First-principles data

Within r2SCAN on PBEsol geometries, random substitution of aluminum by tungsten in CuAl2 (I4/mcm, No. 140) (18% of Al sites, equivalent to 11.9 per 100 total lattice sites) (remark: a cell changed shape, which a film might not allow) is found to have a N(EF) of 0.37 states/(eV atom).
Randomly placed Al atoms on Si sites in TiSi2 (Fddd) (11.9 per 100 lattice sites, or 18% of the Si sites) was studied in r2SCAN on PBEsol geometries, where its N(EF) equals 0.46 states/(eV atom).
Within LDA on PBEsol geometries, random substitution of copper by ruthenium in Cu (Fm-3m, No. 225) (c = 5.8/100 per lattice site) is found to have a N(EF) of 0.38 states/(eV atom).